Calculated properties

TaTi₇N₄ (tantalum titanium nitride) (P3m1) was studied in LDA, where its calculated band gap E_g equals 0.00 eV.
Within HSE06, Li₆PO₅I (F4̄3m) is found to have a formation energy from the elements of -2.22 eV atom⁻¹.